First-principles data

Compound & Space group & System & Theory & Surface energy γ [J/m2] \\
\hline
AlIn2Ir2NiTi3(010) & Amm2 & 19.0 Å thick & r2SCAN+rVV10 & 2.19 \\